First-principles data

PBEsol on HSE06 geometries run on monoclinic ZrO2 (P2_1/c), Zr-site La, charge +1, spin 1, about C1 symmetry, nucleus: Zr with 7 O at 2.01 to 2.35 Å, 2.13 Å from the atom with the most spin (remark: a lower, rearranged state exists) finished: CQ(⁹¹Zr) = -42.6 MHz, local spin population from Voronoi analysis = -0.010 electrons